Crystal & System & Method & Remark & Segregation energy from a substitutional site in bulk NiSi (negative if bound) [eV] \\
\hline
Mn substituting for Ni at the (011) twin boundary in MnP-type NiSi & substituting for Ni 3.1 Å from the boundary plane, one solute atom per 0.66 nm² & r²SCAN & not checked against measurements & 0.02 \\